When B2 GdCd is calculated with PBEsol, the electron-phonon mass enhancement parameter λ of minority-spin carriers is 0.28 and the transport e-ph coupling strength of minority-spin electrons is 0.36.